Computed values

HSE06-D3(BJ)//r²SCAN+rVV10 run on NiF2(110), reaction Ni(Me2amd)2* → Ni vacancy + Ni(Me2amd)2(g) (Me2amd = N,N'-dimethylacetamidinate) at a top Ni atom (originally bonded to 5 F), 1.20 nm² cell (remark: not checked against measurements; crowded by its periodic images) finished: desorption energy (E_des) of the etch product = 3.99 eV
RPBE//r²SCAN+rVV10 run on fivefold-coordinated site on the α-AlF3 (01-12) surface, reaction Al(OH)* + 2 F* → Al vacancy + AlF2(OH)(g) at a top Al atom (originally bonded to 5 F), 1.92 nm² surface cell (remark: not checked against measurements) finished: desorption energy (E_des) of the etch product = 3.52 eV
RPBE//r²SCAN+rVV10 run on (111)-oriented CuO with a clean surface, reaction CuCl2(TMEDA)* + 2 H* (on O) → Cu vacancy holding 2 H + CuCl2(TMEDA)(g) (TMEDA = tetramethylethylenediamine) at a top Cu atom (originally bonded to 3 O), 1.39 nm² surface cell (remark: not checked against measurements; a state may be metastable; another spin state is close in energy; its electronic state is in doubt; r2SCAN+rVV10 distorts this crystal's cell) finished: desorption energy (E_des) of the etch product = 0.98 eV
rev-vdW-DF2//r²SCAN+rVV10 run on pristine bixbyite Y2O3(111) surface, reaction YCl3(TMEDA)* + 3 H* (on O) → Y vacancy holding 3 H + YCl3(TMEDA)(g) (TMEDA = tetramethylethylenediamine) at a top Y atom (originally bonded to 5 O), 1.94 nm² surface cell (remark: not checked against measurements; a state may be metastable) finished: desorption energy (E_des) of the etch product = 5.44 eV
RPBE//r²SCAN+rVV10 run on chlorinated monoclinic HfO2(-111), with 9.2 Cl per nm², reaction Hf(acnac)2* + 2 Cl* → Hf vacancy + HfCl2(acnac)2(g) (acnac = 4-iminopent-2-en-2-olate) at a top Hf atom (originally bonded to 4 O and 3 Cl), 1.31 nm² cell (remark: not checked against measurements; includes the strain of a crowded layer; may include a rearrangement of the surface) finished: desorption energy (E_des) of the etch product = -1.49 eV
rev-vdW-DF2//r²SCAN+rVV10 run on β-PbF2(111), reaction Pb(CH3)2* → Pb vacancy + Pb(CH3)2(g) at a top Pb atom (originally bonded to 7 F), 1.35 nm² cell (remark: not checked against measurements; may include a rearrangement of the surface; the vacancy's form may be peculiar to r2SCAN+rVV10) finished: desorption energy (E_des) of the etch product = 1.48 eV
ωB97M-V//r²SCAN+rVV10 run on fluorinated (-111)-oriented slab of monoclinic HfO2 with 18.3 × 10¹⁴ fluorine atoms per cm², reaction Hf(hfac)* + 3 F* → Hf vacancy + HfF3(hfac)(g) at a top Hf atom (originally bonded to 6 F; already out on the surface, 6.3 Å from its lattice site), rebuilt surface geometry, in-plane cell area 1.31 nm² (remark: not checked against measurements; the surface has many rebuilt forms, and lower ones may exist; the surface is metastable, as it has a lower form) finished: desorption energy (E_des) of the etch product = 2.95 eV
ωB97M-V//r²SCAN+rVV10 run on CuI(110) surface, reaction Cu(PMe3)* + I* → Cu vacancy + CuI(PMe3)(g) at a top Cu atom (originally bonded to 3 I), 1.52 nm² surface cell (remark: not checked against measurements; includes a rearrangement of the surface; the vacancy's form may be peculiar to r2SCAN+rVV10) finished: desorption energy (E_des) of the etch product = 3.08 eV
RPBE//r²SCAN+rVV10 run on CuCl2(001), reaction Cu(PEt3)2* + 2 Cl* → Cu vacancy + CuCl2(PEt3)2(g) at a top Cu atom (originally bonded to 4 Cl), 1.67 nm² cell (remark: not checked against measurements; a lower magnetic state may exist; a state may be metastable; a structure isn't fully relaxed; another spin state is close in energy; includes a change of distant moments; its electronic state is in doubt) finished: desorption energy (E_des) of the etch product = -0.13 eV
r²SCAN+rVV10 run on a-SiO2 with 1.4 free OH/nm², reaction Si(tfac)4* + 4 H* (on O) → Si vacancy holding 4 H + Si(tfac)4(g) (tfac = trifluoroacetylacetonate) at a top Si atom (originally bonded to 4 O), 1.45 nm² surface cell (remark: not checked against measurements; a state may be metastable; another Si also takes a fifth neighbour, which the equation doesn't show; crowded by its periodic images; one patch of a glass that a learned potential made; the site is in a strained three-membered ring; the surface is metastable, as it has a lower form) finished: desorption energy (E_des) of the etch product = 2.50 eV
RPBE//r²SCAN+rVV10 run on MgF2(110) surface, reaction Mg(THF)2* + 2 F* → Mg vacancy + MgF2(THF)2(g) at a top Mg atom (originally bonded to 5 F), 1.58 nm² surface cell (remark: not checked against measurements; a state may be metastable) finished: desorption energy (E_des) of the etch product = 2.27 eV
ωB97M-V//r²SCAN+rVV10 run on MnCl2(10-14) surface, reaction Mn(NMe3)* + 2 Cl* → Mn vacancy + MnCl2(NMe3)(g) at a top Mn atom (originally bonded to 5 Cl), 1.58 nm² surface cell (remark: not checked against measurements) finished: desorption energy (E_des) of the etch product = 3.06 eV
ωB97M-V//r²SCAN+rVV10 run on SrF2(111), reaction Sr(en)* + 2 F* → Sr vacancy + SrF2(en)(g) (en = ethylenediamine) at a top Sr atom (originally bonded to 7 F), 1.29 nm² cell (remark: not checked against measurements) finished: desorption energy (E_des) of the etch product = 6.29 eV
RPBE//r²SCAN+rVV10 run on LaCl3(10-10), reaction La(SCH3)3* → La vacancy + La(SCH3)3(g) at a top La atom (originally bonded to 8 Cl), 1.96 nm² cell (remark: not checked against measurements) finished: desorption energy (E_des) of the etch product = 2.92 eV
RPBE//r²SCAN+rVV10 run on BaF2(111) surface, reaction Ba(CO)2* + 2 F* → Ba vacancy + BaF2(CO)2(g) at a top Ba atom (originally bonded to 7 F), 1.48 nm² surface cell (remark: not checked against measurements; a state may be metastable) finished: desorption energy (E_des) of the etch product = 3.81 eV
HSE06-D3(BJ)//r²SCAN+rVV10 run on GaF3(01-12) surface at a six-coordinate site, reaction Ga(C2H5)* + 2 F* → Ga vacancy + GaF2(C2H5)(g) at a top Ga atom (originally bonded to 6 F), 2.01 nm² surface cell (remark: not checked against measurements; a state may be metastable) finished: desorption energy (E_des) of the etch product = 3.91 eV